Simulation summary

Fe3Rh (Pmmn, No. 59) | MS-B86bl (remark: doubtful: it includes the strain energy of another functional's geometry) | energy of formation: 0.26 eV/atom